Within r2SCAN+rVV10 shifted to the HSE06 gap, TlAgCuBr3 (P21/m, monoclinic) is found to have a refractive index at 589 nm (at 31° from c) of 2.22, a refractive index at 589 nm (along b) of 2.26 and a refractive index at 589 nm (at 17° from a) of 2.27.
Na2Mn2CrO6 (C2) was studied in r2SCAN+U shifted to the HSE06 gap, where its refractive index at 589 nm (nearly perpendicular to the ab plane) equals 1.92, its refractive index at 589 nm (at 8° from a) equals 2.20 and its refractive index at 589 nm (along b) equals 2.31.
Within r2SCAN shifted to the HSE06 gap, MgScCrS4 (Imma, orthorhombic) is found to have a refractive index at 589 nm (along a) of 2.74, a refractive index at 589 nm (along b) of 2.70 and a refractive index at 589 nm (along c) of 2.68.
Na2LaReN4 (Pmn21, orthorhombic) was studied in r2SCAN shifted to the HSE06 gap, where its refractive index at 589 nm (along a) equals 2.52, its refractive index at 589 nm (along b) equals 2.29 and its refractive index at 589 nm (along c) equals 2.35.